Within PET-OMAD-S (machine-learned potential), ordered Hf0.5Zr0.5O2 in P-4m2, no. 115 (uniaxially strained by +1% along [001]) is found to have an elastic strain energy of 0.982 meV/atom and an axial stress under uniaxial loading (tensile positive) of 2.749 GPa.